{"formula": "Ac₂KTe₃(0001) surface", "sg": "P6₃/mmc", "xc": "r2SCAN+rVV10", "work function [eV]": 1.0}
{"formula": "Bi₃SbS₆", "sg": "Cm", "xc": "r2SCAN+rVV10", "magnetic moment [μB per atom]": 0.0}
{"formula": "Cd₄Ca₇As₄Te₅(0001) surface", "sg": "R-3m", "xc": "r2SCAN+rVV10", "surface energy [J/m²]": 0.7}
{"formula": "MoCrO₄", "sg": "C2/m", "xc": "r2SCAN+U", "bulk modulus [GPa]": 175}